Calculations on Sr3InCrO6 (R-3c, #167) with r2SCAN+U yield a hole mass (in the ab plane) of 17 m_e and a hole mass (along c) of 16 m_e.
With r2SCAN+rVV10, we obtain for RbAuP (Cmce, #64) a hole mass (along c) of 0.49 m_e, a hole mass (along a) of 0.50 m_e and a hole mass (along b) of 40 m_e.
With r2SCAN+rVV10, we obtain for K2AlCl4F (P4/mmm, #123) a hole mass (in the ab plane) of 1.2 m_e and a hole mass (along c) of 6.6 m_e.
Calculations on CsKPdBr4 (Pmmm, #47) with r2SCAN+rVV10 yield a hole mass (along a) of 2.4 m_e, a hole mass (along b) of 6.0 m_e and a hole mass (along c) of 20 m_e.
With r2SCAN+U, we obtain for brannerite-type CoV2O6 a hole mass (along b) of 7.8 m_e, a hole mass (at 8° from [10−1]) of 17 m_e and a hole mass (at 11° from [101]) of 32 m_e.
Calculations on SrGdCuSe3 (Pnma, #62) with r2SCAN+rVV10 yield a hole mass (along b) of 0.50 m_e, a hole mass (along a) of 1.4 m_e and a hole mass (along c) of 2.1 m_e.
With r2SCAN+rVV10, we obtain for K2TlInCl4 (P2/m) a hole mass (at 3° from c) of 4.2 m_e, a hole mass (along b) of 7.3 m_e and a hole mass (at 3° from the normal to the bc plane) of 13 m_e.
With r2SCAN+U, we obtain for NaMgMnCl6 (C2/c) a hole mass (at 2° from a) of 5.0 m_e, a hole mass (along b) of 17 m_e and a hole mass (at 2° from the normal to the ab plane) of 40 m_e.
With r2SCAN+U, we obtain for NiCoPuO6 (P-31c, #163) a hole mass (in the ab plane) of 5.4 m_e and a hole mass (along c) of 1.9 m_e.
Calculations on Sr2Ca3As4 (P21/c) with r2SCAN+rVV10 yield a hole mass (at 11° from [10−1]) of 0.43 m_e, a hole mass (at 16° from [101]) of 1.4 m_e and a hole mass (along b) of 2.0 m_e.
Calculations on β-SbO2 (C2/c) with DFT (r2SCAN) yield a hole mass (at 36° from a) of 0.82 m_e, a hole mass (at 36° from the normal to the ab plane) of 4.3 m_e and a hole mass (along b) of 6.3 m_e.
Calculations on Sr2Cu2ZrSe5 (C2/m) with DFT (r2SCAN) yield a hole mass (along b) of 0.42 m_e, a hole mass (at 4° from c) of 0.89 m_e and a hole mass (at 4° from the normal to the bc plane) of 1.6 m_e.